Calculated properties

r2SCAN+rVV10 run on Ba2InAlSe5 (space group Cmc21), at 300 K finished: lattice thermal conductivity κL of an individual 100 nm crystallite along the a axis = 1.3 W/(m·K), κL ∥ b (within one 100 nm grain) = 0.42 W/(m·K), grain-interior phonon thermal conductivity parallel to c at 100 nm grain size = 0.60 W/(m·K)
DFT-r2SCAN run on EuAl3B4O12 (space group C2), at 600 K finished: lattice thermal conductivity κL of an individual 100 nm crystallite along the a axis = 3.2 W/(m·K), κL ∥ b (within one 100 nm grain) = 3.2 W/(m·K), grain-interior phonon thermal conductivity parallel to c at 100 nm grain size = 3.1 W/(m·K)
DFT-r2SCAN run on Eu3(BO3)2 (space group C2/c), at 300 K finished: lattice thermal conductivity κL of an individual 100 nm crystallite along the a axis = 2.0 W/(m·K), κL ∥ b (within one 100 nm grain) = 2.1 W/(m·K), grain-interior phonon thermal conductivity parallel to c at 100 nm grain size = 1.9 W/(m·K)
r2SCAN+U run on Sr6YMnB6O18 (space group P-1), at 300 K finished: lattice thermal conductivity κL of an individual 100 nm crystallite along the a axis = 1.6 W/(m·K), κL ∥ b (within one 100 nm grain) = 1.6 W/(m·K), grain-interior phonon thermal conductivity parallel to c at 100 nm grain size = 1.5 W/(m·K)
DFT-r2SCAN run on CaZrO3 (space group R-3), at 300 K finished: lattice thermal conductivity κL of an individual 100 nm crystallite along the a axis = 6.7 W/(m·K), κL ∥ b (within one 100 nm grain) = 6.7 W/(m·K), grain-interior phonon thermal conductivity parallel to c at 100 nm grain size = 4.8 W/(m·K)
r2SCAN+rVV10 run on Ti2PdS6 (space group P-1), at 300 K finished: lattice thermal conductivity κL of an individual 100 nm crystallite along the a axis = 12 W/(m·K), κL ∥ b (within one 100 nm grain) = 1.6 W/(m·K), grain-interior phonon thermal conductivity parallel to c at 100 nm grain size = 4.0 W/(m·K)
DFT-r2SCAN run on BaB2S4 (space group P2_1/c), at 600 K finished: lattice thermal conductivity κL of an individual 100 nm crystallite along the a axis = 0.75 W/(m·K), κL ∥ b (within one 100 nm grain) = 1.3 W/(m·K), grain-interior phonon thermal conductivity parallel to c at 100 nm grain size = 1.4 W/(m·K)
r2SCAN+U run on Sr2CoO2Cl2 (space group I4/mmm), at 300 K finished: lattice thermal conductivity κL of an individual 100 nm crystallite along the a axis = 4.2 W/(m·K), κL ∥ b (within one 100 nm grain) = 4.2 W/(m·K), grain-interior phonon thermal conductivity parallel to c at 100 nm grain size = 0.86 W/(m·K)
r2SCAN+U run on NbFeNi2O6 (space group R3), at 600 K finished: lattice thermal conductivity κL of an individual 100 nm crystallite along the a axis = 3.3 W/(m·K), κL ∥ b (within one 100 nm grain) = 3.3 W/(m·K), grain-interior phonon thermal conductivity parallel to c at 100 nm grain size = 3.2 W/(m·K)
r2SCAN+U run on MnNiO2F2 (space group P2/c), at 300 K finished: lattice thermal conductivity κL of an individual 100 nm crystallite along the a axis = 8.4 W/(m·K), κL ∥ b (within one 100 nm grain) = 9.1 W/(m·K), grain-interior phonon thermal conductivity parallel to c at 100 nm grain size = 12 W/(m·K)
DFT-r2SCAN run on Ba2SrSc2O6 (space group I4/mmm), at 600 K finished: lattice thermal conductivity κL of an individual 100 nm crystallite along the a axis = 2.3 W/(m·K), κL ∥ b (within one 100 nm grain) = 2.3 W/(m·K), grain-interior phonon thermal conductivity parallel to c at 100 nm grain size = 1.2 W/(m·K)
DFT-r2SCAN run on KNaTeO3·3H2O (space group P31c), at 300 K finished: lattice thermal conductivity κL of an individual 100 nm crystallite along the a axis = 1.3 W/(m·K), κL ∥ b (within one 100 nm grain) = 1.3 W/(m·K), grain-interior phonon thermal conductivity parallel to c at 100 nm grain size = 1.2 W/(m·K)
DFT-r2SCAN run on GaCdPS (space group R3m), at 600 K finished: lattice thermal conductivity κL of an individual 100 nm crystallite along the a axis = 5.2 W/(m·K), κL ∥ b (within one 100 nm grain) = 5.2 W/(m·K), grain-interior phonon thermal conductivity parallel to c at 100 nm grain size = 3.2 W/(m·K)
DFT-r2SCAN run on β-PtO2, at 300 K finished: lattice thermal conductivity κL of an individual 100 nm crystallite along the a axis = 36 W/(m·K), κL ∥ b (within one 100 nm grain) = 32 W/(m·K), grain-interior phonon thermal conductivity parallel to c at 100 nm grain size = 71 W/(m·K)
DFT-r2SCAN run on Zr2La2O5Se2 (space group I4/mmm), at 300 K finished: lattice thermal conductivity κL of an individual 100 nm crystallite along the a axis = 5.9 W/(m·K), κL ∥ b (within one 100 nm grain) = 5.9 W/(m·K), grain-interior phonon thermal conductivity parallel to c at 100 nm grain size = 1.5 W/(m·K)
r2SCAN+rVV10 run on MnNiS4 (space group C2/m), at 600 K (remark: metallic, and in good metals electrons carry most of the heat; the lattice part leaves out scattering by electrons, so may be too high) finished: lattice thermal conductivity κL of an individual 100 nm crystallite along the a axis = 3.9 W/(m·K), κL ∥ b (within one 100 nm grain) = 19 W/(m·K), grain-interior phonon thermal conductivity parallel to c at 100 nm grain size = 15 W/(m·K)
r2SCAN+U run on MnAlF5 (space group C2/c), at 300 K finished: lattice thermal conductivity κL of an individual 100 nm crystallite along the a axis = 3.0 W/(m·K), κL ∥ b (within one 100 nm grain) = 1.6 W/(m·K), grain-interior phonon thermal conductivity parallel to c at 100 nm grain size = 3.5 W/(m·K)
DFT-r2SCAN run on hexagonal GaYO3 (space group P6_3cm), at 600 K finished: lattice thermal conductivity κL of an individual 100 nm crystallite along the a axis = 3.3 W/(m·K), κL ∥ b (within one 100 nm grain) = 3.3 W/(m·K), grain-interior phonon thermal conductivity parallel to c at 100 nm grain size = 5.0 W/(m·K)
DFT-r2SCAN run on PtZnTeO6 (space group P-31c), at 600 K finished: lattice thermal conductivity κL of an individual 100 nm crystallite along the a axis = 4.2 W/(m·K), κL ∥ b (within one 100 nm grain) = 4.2 W/(m·K), grain-interior phonon thermal conductivity parallel to c at 100 nm grain size = 2.4 W/(m·K)
DFT-r2SCAN run on SnZnAsP (space group R3m), at 600 K finished: lattice thermal conductivity κL of an individual 100 nm crystallite along the a axis = 5.5 W/(m·K), κL ∥ b (within one 100 nm grain) = 5.5 W/(m·K), grain-interior phonon thermal conductivity parallel to c at 100 nm grain size = 2.3 W/(m·K)
r2SCAN+U run on USr2Rb3O6 (space group C2/m), at 300 K finished: lattice thermal conductivity κL of an individual 100 nm crystallite along the a axis = 2.6 W/(m·K), κL ∥ b (within one 100 nm grain) = 2.4 W/(m·K), grain-interior phonon thermal conductivity parallel to c at 100 nm grain size = 1.9 W/(m·K)
r2SCAN+rVV10 run on ordered In0.5Al0.5As (space group R3m), at 300 K finished: lattice thermal conductivity κL of an individual 100 nm crystallite along the a axis = 12 W/(m·K), κL ∥ b (within one 100 nm grain) = 12 W/(m·K), grain-interior phonon thermal conductivity parallel to c at 100 nm grain size = 7.6 W/(m·K)
r2SCAN+rVV10 run on AgAl5Te8 (space group P-42m), at 300 K finished: lattice thermal conductivity κL of an individual 100 nm crystallite along the a axis = 2.4 W/(m·K), κL ∥ b (within one 100 nm grain) = 2.4 W/(m·K), grain-interior phonon thermal conductivity parallel to c at 100 nm grain size = 0.56 W/(m·K)
DFT-r2SCAN run on Sm2SiO4Te (space group Pbcm), at 300 K finished: lattice thermal conductivity κL of an individual 100 nm crystallite along the a axis = 2.1 W/(m·K), κL ∥ b (within one 100 nm grain) = 2.6 W/(m·K), grain-interior phonon thermal conductivity parallel to c at 100 nm grain size = 1.7 W/(m·K)
DFT-r2SCAN run on Al3Ca3SbSi2O14 (space group P321), at 600 K finished: lattice thermal conductivity κL of an individual 100 nm crystallite along the a axis = 1.5 W/(m·K), κL ∥ b (within one 100 nm grain) = 1.5 W/(m·K), grain-interior phonon thermal conductivity parallel to c at 100 nm grain size = 1.6 W/(m·K)
DFT-r2SCAN run on Be2SeS (space group P-4m2), at 300 K finished: lattice thermal conductivity κL of an individual 100 nm crystallite along the a axis = 32 W/(m·K), κL ∥ b (within one 100 nm grain) = 32 W/(m·K), grain-interior phonon thermal conductivity parallel to c at 100 nm grain size = 18 W/(m·K)
r2SCAN+U run on WOF3 (space group P2_12_12_1), at 600 K finished: lattice thermal conductivity κL of an individual 100 nm crystallite along the a axis = 0.94 W/(m·K), κL ∥ b (within one 100 nm grain) = 1.7 W/(m·K), grain-interior phonon thermal conductivity parallel to c at 100 nm grain size = 1.2 W/(m·K)
DFT-r2SCAN run on CuEuTeO6 (space group P-31c), at 600 K finished: lattice thermal conductivity κL of an individual 100 nm crystallite along the a axis = 3.8 W/(m·K), κL ∥ b (within one 100 nm grain) = 3.8 W/(m·K), grain-interior phonon thermal conductivity parallel to c at 100 nm grain size = 3.0 W/(m·K)
DFT-r2SCAN run on CuLu3O6 (space group P-1), at 300 K finished: lattice thermal conductivity κL of an individual 100 nm crystallite along the a axis = 4.7 W/(m·K), κL ∥ b (within one 100 nm grain) = 3.9 W/(m·K), grain-interior phonon thermal conductivity parallel to c at 100 nm grain size = 3.7 W/(m·K)
DFT-r2SCAN run on Bi2W3O16Te2 (space group C2/c), at 600 K finished: lattice thermal conductivity κL of an individual 100 nm crystallite along the a axis = 1.0 W/(m·K), κL ∥ b (within one 100 nm grain) = 1.1 W/(m·K), grain-interior phonon thermal conductivity parallel to c at 100 nm grain size = 0.95 W/(m·K)
DFT-r2SCAN run on epsilon-Lu2S3, at 300 K finished: lattice thermal conductivity κL of an individual 100 nm crystallite along the a axis = 2.9 W/(m·K), κL ∥ b (within one 100 nm grain) = 2.9 W/(m·K), grain-interior phonon thermal conductivity parallel to c at 100 nm grain size = 3.6 W/(m·K)
r2SCAN+U run on inverse spinel Ga2NiO4 (space group Imma), at 600 K finished: lattice thermal conductivity κL of an individual 100 nm crystallite along the a axis = 7.8 W/(m·K), κL ∥ b (within one 100 nm grain) = 8.5 W/(m·K), grain-interior phonon thermal conductivity parallel to c at 100 nm grain size = 8.1 W/(m·K)